Formula; Space group; Case; Functional; Remark; Result
Hf2N6Sc3Zr; #12; neutral vacancy on the N sublattice (site 2 of 2), 36-atom cell, from the pure elements; r2SCAN; -; defect formation enthalpy ΔH_f 4.19 eV
Al3Cu2PtZr3; #189; -; EAM (force field); doubtful: it relaxed to a cell whose proportions differ from the given one's by over 8%; atomic volume 17.2 A^3/atom
La5GaAl2; I4/mcm; neutral Al vacancy, 32-atom cell, from the pure elements; r2SCAN; -; defect formation enthalpy ΔH_f 1.59 eV
Sb2Se2Te; #166; substitutional Ni on the Sb site, 1 in 26; r2SCAN+rVV10; -; substitution energy 0.57 eV
Pd2SbTi; #123; substitutional Ge on the Sb site, 1 in 8; r2SCAN+SOC; -; density of states N(E) averaged over approximately E_F ± 0.4 eV 0.694 states/eV per atom
H4Li3Rh; #63; -; vdW-DF; -; "calculated largest energy gap near the Fermi level 0.578 eV; calculated occupied-unoccupied gap 0.578 eV"
BaPd6Sb4; P-6m2; -; OFR2; -; density of states N(E) averaged over approximately E_F ± 0.4 eV 0.497 states/eV per atom
Ta8W; #139; (100) facet, 14.7 Å film; HSE06; -; calculated VBM–CBM gap 0.00 eV
FeNb8; #69; (010) facet, 14.5 Å film; MACE-MPA-0 (machine-learned potential); -; E_surf 2.22 J m⁻²
CN4Zr5; #71; (010) facet, 4.6 Å film; r2SCAN; doubtful; density of states N(E) averaged over approximately E_F ± 0.2 eV 0.535 states/eV per atom
Zr4AuSnC2; P-6m2; Zn substituting for Au, 1 in 4; PBEsol; -; density of states N(E) averaged over approximately E_F ± 0.4 eV 0.514 states/eV per atom
AlAs3Ga2; #9; (010) facet, 10.4 Å film; PBEsol; -; calculated VBM–CBM gap 1.17 eV